DFT results

Crystal; Space group; System; Functional; Remark; Result
BaPtSi3(100) slab; I4mm, No. 107; 6.6 Å film; r2SCAN; -; mean density of states in a window of roughly ±0.2 eV centred on EF 0.449 states/eV per atom
MgO; -; (001) surface slab, about 8 Å thick, with Te for the outermost O; PBE+D3(BJ); -; mean density of states in a window of roughly ±0.2 eV centred on EF 0.299 states/eV per atom
Cu2Al3(101) slab; I4/mmm, No. 139; 8.2 Å film; PBEsol; -; mean density of states in a window of roughly ±0.2 eV centred on EF 0.379 states/eV per atom
HfOs2; P63/mmc; (10-10) surface, 13.5 Å film; PBEsol; -; mean density of states in a window of roughly ±0.2 eV centred on EF 1.137 states/eV per atom
W2MoGeSi5; Cm, No. 8; -; r2SCAN; -; mean density of states in a window of roughly ±0.2 eV centred on EF 0.076 states/eV per atom
TaC; -; (001) surface slab, about 9 Å thick; PW91; -; mean density of states in a window of roughly ±0.2 eV centred on EF 0.314 states/eV per atom
MnFeTe2(11-20) slab; P-3m1, No. 164; 6.2 Å film; PBE; -; "mean density of states in a window of roughly ±0.2 eV centred on EF 0.957 states/eV per atom; spin polarization near the Fermi level -44.54 %; largest on-site spin moment 3.709 μ_B"
Pd7Ga3; C2/m; (010) surface, 4.1 Å film; vdW-DF; -; mean density of states in a window of roughly ±0.2 eV centred on EF 0.441 states/eV per atom
Sn2PbSi(11-20) slab; R3m, No. 160; 6.7 Å film; r2SCAN; -; mean density of states in a window of roughly ±0.2 eV centred on EF 0.517 states/eV per atom
ordered Zr0.5Ti0.5Si(010) slab; Pmn21, No. 31; 20.3 Å film; PBE; -; mean density of states in a window of roughly ±0.2 eV centred on EF 0.492 states/eV per atom
NiCuSb2(11-20) slab; P-3m1, No. 164; 6.1 Å film; LDA; -; mean density of states in a window of roughly ±0.2 eV centred on EF 0.553 states/eV per atom
EuGe2-type BaSi2(11-20) slab; -; 8.2 Å film; PBEsol; -; mean density of states in a window of roughly ±0.2 eV centred on EF 0.383 states/eV per atom
TiGa3; -; (100) surface slab, about 8 Å thick, with Al for the outermost Ga; PBEsol; -; mean density of states in a window of roughly ±0.2 eV centred on EF 0.739 states/eV per atom
NiHgAl4(11-20) slab; R-3m, No. 166; 6.2 Å film; LDA; -; mean density of states in a window of roughly ±0.2 eV centred on EF 0.459 states/eV per atom
RhCo(100) slab; C2/m, No. 12; 12.5 Å film; PBEsol; -; "mean density of states in a window of roughly ±0.2 eV centred on EF 1.395 states/eV per atom; spin polarization near the Fermi level -3.75 %; largest on-site spin moment 1.872 μ_B"
Fe; Fm-3m, No. 225; -; PW91; doubtful; "mean density of states in a window of roughly ±0.2 eV centred on EF 1.698 states/eV per atom; mean Fermi speed 3.609 10⁵ m/s"